[r2SCAN+U] AgNiAuO4 in Imma: √⟨u²⟩ per Cartesian component for Ag at 298 K = 0.116 Å, √⟨u²⟩ per Cartesian component for Ni at 298 K = 0.083 Å, √⟨u²⟩ per Cartesian component for Au at 298 K = 0.077 Å, √⟨u²⟩ per Cartesian component for O at 298 K = 0.097 Å
[r2SCAN+rVV10] CuAu-ordered InGaSb₂: √⟨u²⟩ per Cartesian component for In at 298 K = 0.119 Å, √⟨u²⟩ per Cartesian component for Ga at 298 K = 0.115 Å, √⟨u²⟩ per Cartesian component for Sb at 298 K = 0.108 Å
[r2SCAN meta-GGA] Ca₂MgPt₂ intermetallic in Immm, orthorhombic: √⟨u²⟩ per Cartesian component for Ca at 298 K = 0.097 Å, √⟨u²⟩ per Cartesian component for Mg at 298 K = 0.100 Å, √⟨u²⟩ per Cartesian component for Pt at 298 K = 0.093 Å
[r2SCAN+rVV10] Ca₆P₃N in R-3, rhombohedral: √⟨u²⟩ per Cartesian component for Ca at 298 K = 0.109 Å, √⟨u²⟩ per Cartesian component for P at 298 K = 0.107 Å, √⟨u²⟩ per Cartesian component for N at 298 K = 0.101 Å